CaCu4Al8 (I4/mmm) by r²SCAN → unscreened plasma energy of free electrons 4.60 eV, lowest plasmon 15.76 eV, plasmonic quality −ε1/ε2 at 633 nm 0.12, sunlight absorbed by an opaque piece 32 %, daylight through a 10 nm film 10 %, width of hyperbolic range 0.00 eV